Computed values

CdZn2Te3 (Imm2), temperature: 300 / derived from AMSET without the carriers' screening of phonons (r2SCAN's bands fitted to HSE06's, with spin-orbit coupling), and from the phonons' Boltzmann equation (r2SCAN+rVV10) / dimensionless figure of merit at 900 K, optimized over hole concentration, with the phonon thermal conductivity scaled from 300 K: 0.571
Mg2CdZn2Te5 (I-4m2) / derived from AMSET without the carriers' screening of phonons (r2SCAN's bands fitted to HSE06's, with spin-orbit coupling), and from the phonons' Boltzmann equation (r2SCAN+rVV10) / dimensionless figure of merit at 900 K, optimized over hole concentration, with the phonon thermal conductivity scaled from 300 K: 0.433
NbBr<sub>2</sub>Cl<sub>2</sub> (#71) / derived from AMSET without the carriers' screening of phonons (r2SCAN's bands fitted to HSE06's, with spin-orbit coupling), and from the phonons' Boltzmann equation (r2SCAN+rVV10) / dimensionless figure of merit at 900 K, optimized over hole concentration, with the phonon thermal conductivity scaled from 300 K: 0.0157
ScSbS3 (P21/m) / derived from AMSET without the carriers' screening of phonons (r2SCAN's bands fitted to HSE06's, with spin-orbit coupling), and from the phonons' Boltzmann equation (r2SCAN+rVV10) / dimensionless figure of merit at 900 K, optimized over hole concentration, with the phonon thermal conductivity scaled from 300 K: 0.276
SnPb<sub>2</sub>SrTe<sub>4</sub> (#166), temperature: 300 / derived from AMSET without the carriers' screening of phonons (r2SCAN's bands fitted to HSE06's, with spin-orbit coupling), and from the phonons' Boltzmann equation (r2SCAN+rVV10) / dimensionless figure of merit at 900 K, optimized over hole concentration, with the phonon thermal conductivity scaled from 300 K: 0.452
Zn<sub>2</sub>TeS (#8) / derived from AMSET without the carriers' screening of phonons (r2SCAN's bands fitted to HSE06's, with spin-orbit coupling), and from the phonons' Boltzmann equation (r2SCAN) / dimensionless figure of merit at 900 K, optimized over hole concentration, with the phonon thermal conductivity scaled from 300 K: 0.32
Zn<sub>2</sub>MgP<sub>2</sub> (#164) / derived from AMSET without the carriers' screening of phonons (r2SCAN's bands fitted to HSE06's, with spin-orbit coupling), and from the phonons' Boltzmann equation (r2SCAN) / dimensionless figure of merit at 900 K, optimized over hole concentration, with the phonon thermal conductivity scaled from 300 K: 1.017
Ca3(BO3)P (P63/mmc) / derived from AMSET without the carriers' screening of phonons (r2SCAN's bands fitted to HSE06's, with spin-orbit coupling), and from the phonons' Boltzmann equation (r2SCAN+rVV10) / dimensionless figure of merit at 900 K, optimized over hole concentration, with the phonon thermal conductivity scaled from 300 K: 0.38
Si<sub>2</sub>BP (#122) / derived from AMSET without the carriers' screening of phonons (r2SCAN's bands fitted to HSE06's, with spin-orbit coupling), and from the phonons' Boltzmann equation (r2SCAN+rVV10) / dimensionless figure of merit at 900 K, optimized over hole concentration, with the phonon thermal conductivity scaled from 300 K: 0.144
Ba3BiBO3 (P63/mmc) / derived from AMSET without the carriers' screening of phonons (r2SCAN's bands fitted to HSE06's, with spin-orbit coupling), and from the phonons' Boltzmann equation (r2SCAN+rVV10) / dimensionless figure of merit at 900 K, optimized over hole concentration, with the phonon thermal conductivity scaled from 300 K: 0.462
InSc<sub>3</sub>S<sub>6</sub> (#15), temperature: 900, bands: hse06, carriers: holes, doping: 19 / derived from AMSET without the carriers' screening of phonons (r2SCAN's bands fitted to HSE06's, with spin-orbit coupling), and from the phonons' Boltzmann equation (r2SCAN) / dimensionless figure of merit at 900 K, optimized over hole concentration, with the phonon thermal conductivity scaled from 300 K: 0.559
Ba<sub>3</sub>BO<sub>3</sub>P (#194) / derived from AMSET without the carriers' screening of phonons (r2SCAN's bands fitted to HSE06's, with spin-orbit coupling), and from the phonons' Boltzmann equation (r2SCAN+rVV10) / dimensionless figure of merit at 900 K, optimized over hole concentration, with the phonon thermal conductivity scaled from 300 K: 0.542
WHg<sub>2</sub>O<sub>4</sub> (#15) / derived from AMSET without the carriers' screening of phonons (r2SCAN's bands fitted to HSE06's, with spin-orbit coupling), and from the phonons' Boltzmann equation (r2SCAN+U+rVV10) / dimensionless figure of merit at 900 K, optimized over hole concentration, with the phonon thermal conductivity scaled from 300 K: 0.3645